Computed values

RuSi₂O₇ [No. 3]; r²SCAN+rVV10; volumetric mass density 3.41 g/cm^3; ΔE vs. competing phases 82 meV atom⁻¹; cohesive energy (E_coh) 5.76 eV atom⁻¹; N(EF) 0.15 per eV per atom
CrIr₂MoO₁₀ [No. 1]; r2SCAN; volumetric mass density 7.73 g/cm^3; ΔE vs. competing phases 100 meV atom⁻¹; cohesive energy (E_coh) 5.08 eV atom⁻¹; N(EF) 0.31 per eV per atom
IrCu2Ag [P4/nmm]; r2SCAN; volumetric mass density 13.08 g/cm^3; ΔE vs. competing phases 31 meV atom⁻¹; cohesive energy (E_coh) 4.41 eV atom⁻¹; N(EF) 0.43 per eV per atom
MgGa₂SiAs₄ [No. 82]; r²SCAN+rVV10; volumetric mass density 4.46 g/cm^3; cohesive energy (E_coh) 3.50 eV atom⁻¹
ZrSiSe₄ [No. 63]; r²SCAN+rVV10; volumetric mass density 4.82 g/cm^3; ΔE vs. competing phases 177 meV atom⁻¹; cohesive energy (E_coh) 4.46 eV atom⁻¹; N(EF) 0.17 per eV per atom
SiP₂N₄S [No. 4]; r²SCAN+rVV10; volumetric mass density 2.89 g/cm^3; ΔE vs. competing phases 75 meV atom⁻¹; cohesive energy (E_coh) 4.87 eV atom⁻¹
Mg₆CoRu₃ [No. 155]; r2SCAN; volumetric mass density 5.16 g/cm^3; ΔE vs. competing phases 55 meV atom⁻¹; cohesive energy (E_coh) 3.44 eV atom⁻¹; N(EF) 0.59 per eV per atom
Au₄S [No. 2]; r²SCAN+rVV10; volumetric mass density 14.25 g/cm^3; ΔE vs. competing phases 41 meV atom⁻¹; cohesive energy (E_coh) 3.66 eV atom⁻¹; N(EF) 0.19 per eV per atom